Simulation summary

A (110) slab of Al1 In1 Sc1 Y1 (F-43m) (7.5 Å thick) was studied in rev-vdW-DF2 (remark: doubtful: it includes the strain energy of another functional's geometry), where its surface energy equals 1.20 J/m². A neutral Mo-on-Cu antisite defect (Mo_Cu) in Cu1 Mo1 Ti1 (P4/nmm) (24 atoms per supercell) was studied in DFT-HSE06, where its electronic DOS in a window of about ±0.4 eV centered on the Fermi energy equals 0.442 states/eV per atom. Ag1 Cu1 Li10 O8 (C2/m) was studied in PBEsol+U+D3(BJ), where its electron effective mass equals 1.11 m₀. A neutral vacancy on the N sublattice (V_N) (site 14 of 16) in Ge7 N16 Si5 (P1) (28 atoms per supercell) was studied in DFT-r2SCAN, where its average outward displacement of the defect's nearest neighbors equals -0.078 Å and its displacement d_max of the most displaced host atom equals 0.263 Å. Within DFT-PBEsol, Co7 Nb2 Ru1 Ta2 (C2/m) is found to have an electronic DOS in a window of about ±0.4 eV centered on the Fermi energy of 1.438 states/eV per atom. Within WC, Mg3NiPd2Ga3 (P-62m) (remark: doubtful: it includes the strain energy of another functional's geometry) is found to have a ΔEf of -0.52 eV atom⁻¹. RhIn2 (P-62m) was studied in DFT-PBEsol, where its elastic stiffness constant C33 equals 112.8 GPa, its elastic stiffness constant C44 equals 56.38 GPa, its Hill-averaged Poisson ratio equals 0.359, its longitudinal sound speed in the polycrystalline material equals 4.067 km/s, its transverse acoustic velocity vT in polycrystalline form equals 1.907 km/s and its Debye temperature derived from elastic moduli equals 240.6 K. A neutral vacancy on the Cr sublattice (V_Cr) in Al8 Cr4 Lu1 (I4/mmm) (26 atoms per supercell) was studied in MS-PBEl (remark: doubtful: the cells may be in different spin or electronic states, so their differences needn't come from the stated change), where its electronic DOS in a window of about ±0.4 eV centered on the Fermi energy equals 0.554 states/eV per atom, its electron spin polarization in an energy window around EF equals -5.90 %, its cell spin magnetic moment equals 2.627 Bohr magnetons and its highest spin magnetic moment among all atomic sites equals 2.485 Bohr magnetons. A Mn-on-Mo substitution (Mn_Mo) (site 2 of 4) in Mo1 Ru2 (P3m1) (dopant: Mn, 8.33%) was studied in DFT-PBEsol, where its electronic DOS in a window of about ±0.4 eV centered on the Fermi energy equals 0.920 states/eV per atom. Within DFT-r2SCAN, a vanadium-on-Ta substitution (site 1 of 2) in As1 Nb1 P1 Ta1 (Pc) (substitution level 1/8) is found to have a lattice parameter a of 4.780 Å, a unit cell dimension b of 9.571 Å, a c-axis lattice parameter of 6.255 Å, an average bond length at the dopant site (6 nearest neighbors) of 2.518 Å and an atomic volume change ΔΩ/Ω0 of -0.791 %. A neutral H interstitial defect (H_i) in Au3 Ba2 Cu1 (Fmmm) (36 atoms per supercell) was studied in DFT-HSE06, where its electronic DOS in a window of about ±0.4 eV centered on the Fermi energy equals 0.299 states/eV per atom. Within DFT-PBEsol, a (100) slab of B2 Mn2 Y1 (I4/mmm) (6.9 Å thick) is found to have a total magnetic moment per atom of 0.72 μ_B/atom. Within DFT-PBEsol, Al1 As1 Ga3 N3 (Pm) is found to have a Debye temperature derived from elastic moduli of 496.6 K. A Mn-on-Ru substitution (Mn_Ru) (site 1 of 2) in Cu3 O6 Ru1 (R-3) (substitution level 1/4) was studied in DFT-r2SCAN, where its electron spin polarization in an energy window around EF equals -18.66 %, its cell spin magnetic moment equals 4.981 Bohr magnetons and its highest spin magnetic moment among all atomic sites equals 2.547 Bohr magnetons. Ba1 Pd1 Zn2 (Cmcm) was studied in DFT (LDA), where its electronic DOS in a window of about ±0.2 eV centered on the Fermi energy equals 0.479 states/eV per atom. Within HSEsol, LaZnAl (P4/nmm) is found to have an electronic DOS in a window of about ±0.4 eV centered on the Fermi energy of 0.633 states/eV per atom. Tl2CdGeSe4 (I-42m) was studied in DFT (LDA), where its theoretical width of the largest electronic gap close to EF equals 0.512 eV and its theoretical energy gap between occupied and unoccupied states equals 0.512 eV. In experiments on Tl2CdGeSe4 (I-42m), the band gap is 1.71 eV (tetragonal). A (100) slab of C1 Si1 Zr2 (Pmn21) (8.0 Å thick) was studied in DFT-PBEsol, where its work function Φ equals 3.08 eV. A neutral vacancy on the As sublattice (V_As) (site 2 of 3) in Al1 As3 In5 Sb3 (P3m1) (relative to the pure elements, supercell of 36 atoms) was studied in DFT-r2SCAN, where its formation energy equals 2.52 eV. A Mn-on-Si substitution (Mn_Si) (next to 2 Ge and 2 Sn) in Ge3 Si2 Sn3 (Pmm2) (substitution level 1/8) was studied in DFT-r2SCAN (remark: doubtful: the moment doesn't fit the electron count, so bands are partly filled on this k-mesh), where its cell spin magnetic moment equals 3.667 Bohr magnetons and its highest spin magnetic moment among all atomic sites equals 3.933 Bohr magnetons. CaZrO3 (R-3) was studied in SevenNet-0 (machine-learned potential), where its arithmetic mean of the Voigt and Reuss shear moduli equals 51.85 GPa, its Young's modulus (Voigt–Reuss–Hill average) equals 135.7 GPa, its elastic stiffness constant C11 equals 222.3 GPa, its elastic stiffness constant C12 equals 111.3 GPa, its elastic stiffness constant C13 equals 70.06 GPa and its elastic stiffness constant C33 equals 149.9 GPa. When CaZrO3 (Pnma) is measured, the Young's modulus is 180 GPa (ceramic). A (110) slab of Au1 Cu1 Ga1 Sc1 (F-43m) (6.7 Å thick) was studied in EV93, where its theoretical energy band gap equals 0.00 eV. Ba2 Pd4 S7 Sb1 (P1) (two solute atoms far from each other) was studied in HISS, where its theoretical width of the largest electronic gap close to EF equals 0.236 eV, its theoretical energy gap between occupied and unoccupied states equals 0.236 eV and its highest spin magnetic moment among all atomic sites equals 0.047 Bohr magnetons. Within PET-OMAD-S (machine-learned potential), Pd1 Pt2 Sc3 Sn3 (P-62m) is found to have a ΔEf of -1.01 eV atom⁻¹. Within MS1, a (10-10) film of TiCu2 (about 7 Å thick, with Ir for the outermost Cu) is found to have a work function Φ of 5.14 eV. A neutral C interstitial in Nb5Ga2Sb (I4/mcm) (32-atom cell) was studied in r2SCAN+SOC, where its electronic DOS in a window of about ±0.4 eV centered on the Fermi energy equals 0.355 states/eV per atom. Within DFT-HSE06, the (10-10) surface of Zr2PdAl3 (P63/mmc) (4.6 Å film) (remark: doubtful: it includes the strain energy of another functional's geometry) is found to have a surface energy of 1.83 J/m². A neutral Ga-on-Sb antisite (next to 1 Ga and 3 In) in In3Ga3As4Sb2 (Pm) (24-atom cell) was studied in DFT-HSE06, where its theoretical energy gap between occupied and unoccupied states equals 0.000 eV. A neutral vacancy on the Sc sublattice (V_Sc) in Fe1 S4 Sc2 (I41/amd) (28 atoms per supercell) was studied in HSEsol (remark: doubtful: the run may have ended in a false, metastable or unconverged electronic or spin state), where its highest spin magnetic moment among all atomic sites equals 3.834 Bohr magnetons. Within r2SCAN+rVV10, a Pb-on-Fe substitution (Pb_Fe) (site 2 of 2) in Fe2 K1 Rb1 Se4 (C2) (substitution level 1/8) is found to have a cell spin magnetic moment of 4 Bohr magnetons and a highest spin magnetic moment among all atomic sites of 3.458 Bohr magnetons. A (110) slab of Mn1 Sn4 Te5 (I4) (13.8 Å thick) was studied in DFT-HSE06 (remark: not the ground state), where its highest spin magnetic moment among all atomic sites equals 4.504 Bohr magnetons. A 2D sheet of Hf1 Sb1 Te4 (C2/m) (2-layer slab) was studied in HSE03, where its work function Φ equals 5.34 eV.